{"compound": "Cd1 Te1", "system": "vanadium dopant on a Cd site", "method": "r²SCAN+rVV10 with HSE06 band edges", "remark": "this method missed its lab check", "maximum stable charge state [e]": 1, "lowest thermodynamically stable charge state [e]": 0.00}
{"compound": "zinc-blende GaP", "space_group": "F-43m", "system": "interstitial O", "method": "r²SCAN with HSE06 band edges", "remark": "a further charge may be stable; a charge may not be stable; a lower state may be missing", "maximum stable charge state [e]": 0.00, "lowest thermodynamically stable charge state [e]": -2}
{"compound": "hexagonal La2O3", "space_group": "P-3m1", "system": "interstitial B", "method": "DFT-HSE06", "remark": "a lower state may be missing; a further charge may be stable; this method missed its lab check", "maximum stable charge state [e]": 3, "lowest thermodynamically stable charge state [e]": -3}
{"compound": "ZnInGaO4", "space_group": "R3m", "system": "Ca on In's site", "method": "DD-RSH-CAM", "remark": "a lower state may be missing; the carriers may be the host's own; a charge may not be stable; a further charge may be stable; this method missed its lab check", "maximum stable charge state [e]": 1}
{"compound": "InAl7N8", "space_group": "Cm", "system": "Mn on Al's site, an ordered alloy, on the 4b site with 4 N neighbours at a mean 1.90 Å", "method": "DFT-HSE06", "remark": "this method missed its lab check", "maximum stable charge state [e]": 2, "lowest thermodynamically stable charge state [e]": -1}
{"compound": "ferroelectric orthorhombic ZrO₂", "system": "Mo dopant on a Zr site (Mo_{Zr})", "method": "r²SCAN with HSE06 band edges", "maximum stable charge state [e]": 2}
{"compound": "GeSi3", "space_group": "P-4m2", "system": "Li on Ge's site, an ordered alloy", "method": "r²SCAN with HSE06 band edges", "remark": "a further charge may be stable; this method missed its lab check", "maximum stable charge state [e]": 0.00}
{"compound": "tetragonal PbTiO₃", "system": "In dopant on a Pb site (In_{Pb})", "method": "r²SCAN with HSE06 band edges", "remark": "a further charge may be stable; this method missed its lab check", "maximum stable charge state [e]": 1, "lowest thermodynamically stable charge state [e]": -1}
{"compound": "monoclinic HfO2", "space_group": "P21/c", "system": "interstitial Ar", "method": "DD-RSH-CAM", "remark": "the carriers may be the host's own; a lower state may be missing; a further charge may be stable; this method missed its lab check", "maximum stable charge state [e]": 2}
{"compound": "γ-InSe", "system": "Ta in an interstitial position (Taᵢ)", "method": "DD-RSH-CAM", "remark": "a lower state may be missing; a charge may not be stable; a further charge may be stable; this method missed its lab check", "maximum stable charge state [e]": 3}
{"compound": "O3 W1", "space_group": "P2₁/c, No. 14", "system": "Mo dopant on a W site (Mo_{W})", "method": "DFT-HSE06", "remark": "the carriers may be the host's own; a charge may not be stable; a further charge may be stable", "maximum stable charge state [e]": 2}
{"compound": "As1 Ge1 Se1", "space_group": "Pnna, No. 52", "system": "Si in an interstitial position (Siᵢ)", "method": "DD-RSH-CAM", "remark": "a further charge may be stable; a charge may not be stable; a lower state may be missing; this method missed its lab check", "maximum stable charge state [e]": 4}